First-principles data

Task: estimate the r2SCAN shifted to the HSE06 gap result for Y2Cu2O5 (Pna21).
Answer: absorption threshold for vertical transitions at α = 1 μm⁻¹ 3.65 eV, computed optical absorption onset relative to Eg 0.03 eV, absorption threshold for vertical transitions at α = 10 μm⁻¹ 4.40 eV, direct absorption coefficient at 589 nm 0.00 per μm and ideal solar cell efficiency for a 0.5 μm thick absorber with direct absorption only 0.6 %

Q: What does r2SCAN+rVV10 shifted to the HSE06 gap give for FrAg2CuSe2 (C2/m)?
A: The absorption threshold for vertical transitions at α = 1 μm⁻¹ is 2.87 eV, the computed optical absorption onset relative to Eg is 0.26 eV, the absorption threshold for vertical transitions at α = 10 μm⁻¹ is 3.20 eV, the direct absorption coefficient at 589 nm is 0.00 per μm and the ideal solar cell efficiency for a 0.5 μm thick absorber with direct absorption only is 5.4 %.

Q: What does r2SCAN+rVV10 shifted to the HSE06 gap give for C10H2F4 (P2_1/c)?
A: The absorption threshold for vertical transitions at α = 1 μm⁻¹ is 3.98 eV, the computed optical absorption onset relative to Eg is 0.26 eV, the absorption threshold for vertical transitions at α = 10 μm⁻¹ is 4.04 eV, the direct absorption coefficient at 589 nm is 0.00 per μm and the ideal solar cell efficiency for a 0.5 μm thick absorber with direct absorption only is 0.0 %.

Task: estimate the r2SCAN+U shifted to the HSE06 gap result for CaUSi2O7 (C2).
Answer: absorption threshold for vertical transitions at α = 1 μm⁻¹ 3.50 eV, computed optical absorption onset relative to Eg 0.10 eV, absorption threshold for vertical transitions at α = 10 μm⁻¹ 5.99 eV, direct absorption coefficient at 589 nm 0.00 per μm and ideal solar cell efficiency for a 0.5 μm thick absorber with direct absorption only 0.8 %

Q: What does r2SCAN shifted to the HSE06 gap + SOC give for Ba4PbF10 (I4/mmm)?
A: The absorption threshold for vertical transitions at α = 1 μm⁻¹ is 6.29 eV, the computed optical absorption onset relative to Eg is 0.97 eV, the absorption threshold for vertical transitions at α = 10 μm⁻¹ is 6.29 eV, the direct absorption coefficient at 589 nm is 0.00 per μm and the ideal solar cell efficiency for a 0.5 μm thick absorber with direct absorption only is 0.0 %.

Q: What does r2SCAN+rVV10 shifted to the HSE06 gap give for ordered KIn0.5Ga0.5Br2 (P2/m)?
A: The absorption threshold for vertical transitions at α = 1 μm⁻¹ is 3.60 eV, the computed optical absorption onset relative to Eg is 0.29 eV, the absorption threshold for vertical transitions at α = 10 μm⁻¹ is 4.12 eV, the direct absorption coefficient at 589 nm is 0.00 per μm and the ideal solar cell efficiency for a 0.5 μm thick absorber with direct absorption only is 1.1 %.

Task: estimate the r2SCAN shifted to the HSE06 gap result for Rb2GeO2S (P-1).
Answer: absorption threshold for vertical transitions at α = 1 μm⁻¹ 4.47 eV, computed optical absorption onset relative to Eg 0.28 eV, absorption threshold for vertical transitions at α = 10 μm⁻¹ 5.65 eV, direct absorption coefficient at 589 nm 0.00 per μm and ideal solar cell efficiency for a 0.5 μm thick absorber with direct absorption only 0.0 %

Q: What does r2SCAN+rVV10 shifted to the HSE06 gap give for SrSn3Br8 (R-3m)?
A: The absorption threshold for vertical transitions at α = 1 μm⁻¹ is 3.23 eV, the computed optical absorption onset relative to Eg is 0.31 eV, the absorption threshold for vertical transitions at α = 10 μm⁻¹ is 3.64 eV, the direct absorption coefficient at 589 nm is 0.00 per μm and the ideal solar cell efficiency for a 0.5 μm thick absorber with direct absorption only is 2.3 %.

Q: What does r2SCAN+U shifted to the HSE06 gap give for Mg30MnVO32 (P4/mmm)?
A: The absorption threshold for vertical transitions at α = 1 μm⁻¹ is 4.20 eV, the computed optical absorption onset relative to Eg is 0.97 eV, the absorption threshold for vertical transitions at α = 10 μm⁻¹ is 6.72 eV, the direct absorption coefficient at 589 nm is 0.00 per μm and the ideal solar cell efficiency for a 0.5 μm thick absorber with direct absorption only is 0.0 %.

Q: What does r2SCAN shifted to the HSE06 gap give for Hg2Mo2O7 (P2/c)?
A: The absorption threshold for vertical transitions at α = 1 μm⁻¹ is 3.37 eV, the computed optical absorption onset relative to Eg is 0.20 eV, the absorption threshold for vertical transitions at α = 10 μm⁻¹ is 3.65 eV, the direct absorption coefficient at 589 nm is 0.00 per μm and the ideal solar cell efficiency for a 0.5 μm thick absorber with direct absorption only is 1.7 %.

Task: estimate the r2SCAN shifted to the HSE06 gap result for CaMg2Ti2O7 (Cmc2_1).
Answer: absorption threshold for vertical transitions at α = 1 μm⁻¹ 4.27 eV, computed optical absorption onset relative to Eg 0.06 eV, absorption threshold for vertical transitions at α = 10 μm⁻¹ 4.64 eV, direct absorption coefficient at 589 nm 0.00 per μm and ideal solar cell efficiency for a 0.5 μm thick absorber with direct absorption only 0.0 %

Task: estimate the r2SCAN+rVV10 shifted to the HSE06 gap result for C6H6BNO4 (P2_1/c).
Answer: absorption threshold for vertical transitions at α = 1 μm⁻¹ 3.51 eV, computed optical absorption onset relative to Eg 0.06 eV, absorption threshold for vertical transitions at α = 10 μm⁻¹ 3.71 eV, direct absorption coefficient at 589 nm 0.00 per μm and ideal solar cell efficiency for a 0.5 μm thick absorber with direct absorption only 1.2 %

Task: estimate the r2SCAN shifted to the HSE06 gap result for BaSi2O2N2 (Cmc2_1).
Answer: absorption threshold for vertical transitions at α = 1 μm⁻¹ 5.83 eV, computed optical absorption onset relative to Eg 1.38 eV, absorption threshold for vertical transitions at α = 10 μm⁻¹ 6.84 eV, direct absorption coefficient at 589 nm 0.00 per μm and ideal solar cell efficiency for a 0.5 μm thick absorber with direct absorption only 0.0 %

Task: estimate the r2SCAN shifted to the HSE06 gap result for Ag2MgScF7 (Imm2).
Answer: absorption threshold for vertical transitions at α = 1 μm⁻¹ 5.13 eV, computed optical absorption onset relative to Eg 1.03 eV, absorption threshold for vertical transitions at α = 10 μm⁻¹ 6.60 eV, direct absorption coefficient at 589 nm 0.00 per μm and ideal solar cell efficiency for a 0.5 μm thick absorber with direct absorption only 0.0 %

Task: estimate the r2SCAN+U shifted to the HSE06 gap result for HoMnTeO6 (C2/c) (remark: 4f levels left out).
Answer: absorption threshold for vertical transitions at α = 1 μm⁻¹ 3.20 eV, computed optical absorption onset relative to Eg 0.02 eV, absorption threshold for vertical transitions at α = 10 μm⁻¹ 4.63 eV, direct absorption coefficient at 589 nm 0.00 per μm and ideal solar cell efficiency for a 0.5 μm thick absorber with direct absorption only 1.0 %

Q: What does r2SCAN shifted to the HSE06 gap give for Ag2Ta2(P2O7)3 (P6_3/m)?
A: The absorption threshold for vertical transitions at α = 1 μm⁻¹ is 3.58 eV, the computed optical absorption onset relative to Eg is 0.15 eV, the absorption threshold for vertical transitions at α = 10 μm⁻¹ is 3.69 eV, the direct absorption coefficient at 589 nm is 0.00 per μm and the ideal solar cell efficiency for a 0.5 μm thick absorber with direct absorption only is 1.0 %.

Task: estimate the r2SCAN shifted to the HSE06 gap result for SrAg2F6 (Cmcm).
Answer: absorption threshold for vertical transitions at α = 1 μm⁻¹ 3.05 eV, computed optical absorption onset relative to Eg 0.10 eV, absorption threshold for vertical transitions at α = 10 μm⁻¹ 3.10 eV, direct absorption coefficient at 589 nm 0.00 per μm and ideal solar cell efficiency for a 0.5 μm thick absorber with direct absorption only 3.2 %

Q: What does r2SCAN+U shifted to the HSE06 gap give for MnBO3 (P2_1/m)?
A: The absorption threshold for vertical transitions at α = 1 μm⁻¹ is 3.07 eV, the computed optical absorption onset relative to Eg is 0.21 eV, the absorption threshold for vertical transitions at α = 10 μm⁻¹ is 3.45 eV, the direct absorption coefficient at 589 nm is 0.00 per μm and the ideal solar cell efficiency for a 0.5 μm thick absorber with direct absorption only is 3.9 %.

Q: What does r2SCAN+rVV10 shifted to the HSE06 gap give for Cs3SbS4·H2O (P2_1/c)?
A: The absorption threshold for vertical transitions at α = 1 μm⁻¹ is 3.55 eV, the computed optical absorption onset relative to Eg is 0.10 eV, the absorption threshold for vertical transitions at α = 10 μm⁻¹ is 3.85 eV, the direct absorption coefficient at 589 nm is 0.00 per μm and the ideal solar cell efficiency for a 0.5 μm thick absorber with direct absorption only is 1.1 %.

Task: estimate the r2SCAN+rVV10 shifted to the HSE06 gap result for C8H14O8 (P-1).
Answer: absorption threshold for vertical transitions at α = 1 μm⁻¹ 6.88 eV, computed optical absorption onset relative to Eg 0.04 eV, absorption threshold for vertical transitions at α = 10 μm⁻¹ 7.47 eV, direct absorption coefficient at 589 nm 0.00 per μm and ideal solar cell efficiency for a 0.5 μm thick absorber with direct absorption only 0.0 %

Q: What does r2SCAN shifted to the HSE06 gap + SOC give for BaSrBiSbO6 (P-1)?
A: The absorption threshold for vertical transitions at α = 1 μm⁻¹ is 3.50 eV, the computed optical absorption onset relative to Eg is 0.91 eV, the absorption threshold for vertical transitions at α = 10 μm⁻¹ is 3.67 eV, the direct absorption coefficient at 589 nm is 0.00 per μm and the ideal solar cell efficiency for a 0.5 μm thick absorber with direct absorption only is 1.0 %.

Q: What does r2SCAN+rVV10 shifted to the HSE06 gap give for C7H2BrCl2N (P21/c)?
A: The absorption threshold for vertical transitions at α = 1 μm⁻¹ is 4.24 eV, the computed optical absorption onset relative to Eg is 0.00 eV, the absorption threshold for vertical transitions at α = 10 μm⁻¹ is 4.26 eV, the direct absorption coefficient at 589 nm is 0.00 per μm and the ideal solar cell efficiency for a 0.5 μm thick absorber with direct absorption only is 0.0 %.

Q: What does r2SCAN+rVV10 shifted to the HSE06 gap give for TlNbOCl4 (Pbca)?
A: The absorption threshold for vertical transitions at α = 1 μm⁻¹ is 2.96 eV, the computed optical absorption onset relative to Eg is 0.01 eV, the absorption threshold for vertical transitions at α = 10 μm⁻¹ is 3.14 eV, the direct absorption coefficient at 589 nm is 0.00 per μm and the ideal solar cell efficiency for a 0.5 μm thick absorber with direct absorption only is 5.1 %.

Q: What does r2SCAN+rVV10 shifted to the HSE06 gap give for C11H17NO3S (P-1)?
A: The absorption threshold for vertical transitions at α = 1 μm⁻¹ is 5.11 eV, the computed optical absorption onset relative to Eg is 0.00 eV, the absorption threshold for vertical transitions at α = 10 μm⁻¹ is 5.11 eV, the direct absorption coefficient at 589 nm is 0.00 per μm and the ideal solar cell efficiency for a 0.5 μm thick absorber with direct absorption only is 0.0 %.